Computed values

## tetragonal Hf2O10Zr3 (#139), -1% biaxial strain in the (001) plane
GGA-PBE results
hole effective mass (harmonic mean over directions): 0.743 mₑ
energy relative to the unstrained structure: 4.499 meV atom⁻¹
⟨σ∥⟩ (tension positive): -6.202 GPa

## monoclinic HfO4V (#8)
PBEsol+U results
remark: doubtful
hole effective mass (harmonic mean over directions): 6.830 mₑ

## Li4Br3Cl (Pm-3m), +3.38% shear strain between [001] and [110]
r²SCAN results
hole effective mass (harmonic mean over directions): 0.961 mₑ
energy relative to the unstrained structure: 1.589 meV atom⁻¹
shearing stress: 0.741 GPa

## monoclinic Ge2N4Sn (#6)
GGA-PBEsol results
remark: doubtful
hole effective mass (harmonic mean over directions): 1.877 mₑ

## tetragonal Ca2O6SnTi (#123)
r²SCAN results
remark: doubtful
hole effective mass (harmonic mean over directions): 1.177 mₑ

## SnGeN2 (P21/c)
LAK results
hole effective mass (harmonic mean over directions): 0.703 mₑ

## rhombohedral HgMg6Te7 (#160), on the lattice of Cd6HgTe7
r2SCAN+D3(BJ) results
hole effective mass (harmonic mean over directions): 0.290 mₑ

## monoclinic Ge7Si5 (#5)
GGA-PBEsol results
hole effective mass (harmonic mean over directions): 0.129 mₑ

## trigonal Ge2S5Sc2 (#164)
LDA results
hole effective mass (harmonic mean over directions): 0.397 mₑ

## triclinic GeS2Se2Si (#1), P1 order with 58% unlike pairs
mBJ results
remark: doubtful
hole effective mass (harmonic mean over directions): 0.869 mₑ

## trigonal Mo4S5Se3 (#156), -2% biaxial strain in the (0001) plane
rev-vdW-DF2 results
hole effective mass (harmonic mean over directions): 1.839 mₑ
energy relative to the unstrained structure: 12.59 meV atom⁻¹
⟨σ∥⟩ (tension positive): -5.359 GPa

## calcite-type ScBO3 (R-3c), +3.6% shear strain between [0001] and [1-100]
revPBE results
remark: doubtful
hole effective mass (harmonic mean over directions): 1.826 mₑ

## HfZr3O8 (C222), +3% biaxial strain in the (100) plane
GGA-PBEsol results
remark: doubtful
hole effective mass (harmonic mean over directions): 2.000 mₑ

## orthorhombic Ca3Se4Sn (#47)
r²SCAN results
hole effective mass (harmonic mean over directions): 0.262 mₑ

## monoclinic GaInN4Y2 (#6)
r²SCAN results
remark: doubtful
hole effective mass (harmonic mean over directions): 1.899 mₑ

## rhombohedral Mg2S5Zn3 (#160), -3% biaxial strain in the (0001) plane
GGA-PBE results
hole effective mass (harmonic mean over directions): 0.524 mₑ